1. wurtzite BeO, beryllium divacancy, in its lowest form at each charge: DD-r2SCAN (remark: the spin is unsure; not checked against measurements) lowest principal value of the elastic dipole (positive if it expands the crystal) (charge -1, Fermi level at the valence band top) 3.2 eV, middle principal value of the elastic dipole (positive if it expands the crystal) (charge -1, Fermi level at the valence band top) 10.2 eV, highest principal value of the elastic dipole (positive if it expands the crystal) (charge -1, Fermi level at the valence band top) 11.1 eV
2. the reaction Al(N(CH3)2)(EtCp)* → Al(EtCp)* + N(CH3)2* on Al/Ru-terminated RuAl(110): harmonic transition-state theory on RPBE//rev-vdW-DF2 (remark: an adsorbate's ring lies on the surface, and has nearly left its metal) log10 of the forward rate constant in s⁻¹ (200 °C) 6.5, log10 of the forward rate constant in s⁻¹ (300 °C) 7.7, log10 of the forward rate constant in s⁻¹ (400 °C) 8.7
3. amorphous InGaZnO<sub>4</sub>, O atom (of a hydroxyl; neighbours In at 2.05 Å (which has 6 O), In at 2.12 Å (6 O); H at 0.978 Å; 0.98 Å from the defect) at interstitial H (charge +1; as a hydroxyl; nearest metals Ga at 2.3 Å, In at 2.5 Å, Zn at 2.5 Å, In at 2.8 Å and In at 3.4 Å), 1 eV broadening, energy scale calibrated to ZnO's measured peak: r2SCAN with half a core hole (remark: not checked against measurements; a learned potential made the glass; includes a lasting rearrangement of the glass) peak cross-section of the O K-edge absorption (1st of 2 peaks) 0.63 Mb, peak cross-section of the O K-edge absorption (2nd of 2 peaks) 1.55 Mb
4. In-Ga-Zn oxide (amorphous, 3:1:1 metal atomic ratio), O atom (bonded to 2 In and 2 Zn; 2.59 Å from the defect) at an O vacancy (charge 0; the missing O was bonded to 2 In and 2 Zn; nearest metals In at 1.6 Å, In at 1.8 Å, Zn at 2.3 Å, Zn at 2.5 Å and Zn at 3.2 Å): r2SCAN (remark: such values missed their lab check; a learned potential made the glass; includes a lasting rearrangement of the glass) quadrupole coupling C_Q of ¹⁷O -2.05 MHz, field-gradient asymmetry η 0.88
5. hydroxylated α-cristobalite SiO<sub>2</sub>(101) (single silanols, 4.9 OH/nm²), reaction O-Sn(NMe2)3* + H2 → O-SnH(NMe2)2* + HNMe2 (co-reactant's ligand exchange; following O-H* + Sn(NMe2)4 → O-Sn(NMe2)3* + HNMe2; the grafted Sn is bonded to one O of the surface), 1.63 nm² cell: transition-state theory on HSE06-D3(BJ)//r2SCAN+rVV10 with a ωB97M-V cluster correction (remark: r2SCAN+rVV10 missed its lab check on barriers) log10 of the rate of crossing the barrier in s⁻¹ (from the gas at 1 Torr, per free site, 100 °C) -8.7, log10 of the rate of crossing the barrier in s⁻¹ (from the gas at 1 Torr, per free site, 200 °C) -6.0, log10 of the rate of crossing the barrier in s⁻¹ (from the gas at 1 Torr, per free site, 300 °C) -4.3, log10 of the rate of crossing the barrier in s⁻¹ (from the gas at 1 Torr, per free site, 400 °C) -3.1
6. In diffusion along the coincidence interface of Ru(0001) with Ti-terminated TiN(111), matched at 16:13 surface cells, rotated by 13.9°, TiN strained by 0.3% and 0.3%: RPBE (remark: the same calculation in r2SCAN missed its lab check; an idealized interface) migration barrier of the pair of substitutional In and a vacancy on Ru sites (along [2-1-10]) 2.30 eV, migration barrier of the pair of substitutional In and a vacancy on Ru sites (along [01-10]) 2.30 eV
7. hydroxylated monoclinic HfO2(-111), with 2.3 terminal OH, 2.3 bridging OH and 2.3 H2O per nm², surface O atom (bonded to H and Hf, and to Hf of the adsorbate; accepting an H bond from O; 0.3 Å below the adsorbate-free surface's top heavy atom) beside intact adsorbed Hf(NEtMe)4, coverage 0.76 per nm²: r2SCAN ΔSCF on r2SCAN+rVV10 geometries (remark: its lab check passed, but had no case like this; at best metastable, as a reacted form is lower; a bond of the surface opens) core-level O 1s binding energy (from the vacuum level of the adsorbate-free surface, calibrated to one measured line) 536.00 eV, core-level O 1s binding-energy shift (relative to the substrate's own line) 1.26 eV, initial-state part of the O 1s shift (relative to the substrate's own line) 0.55 eV, final-state (screening) part of the O 1s shift (relative to the substrate's own line) 0.71 eV
8. borophosphosilicate glass with three B and two P to 14 Si (modelled as Si28B6P4O75), reaction Si-O + H2S → Si-SH + H-O of one molecule with one Si-O bond, at one 1.62 Å bond picked for a low transition state, with the attacked Si bonded to 4 O, and the leaving O to 2 Si at an angle of 144° to the bond: r2SCAN on r2SCAN+rVV10 geometries (remark: not checked against measurements; the glass is a bond-switching model) energy of the molecule beside the bond before it reacts (relative to the free gas and the empty glass) 0.00 eV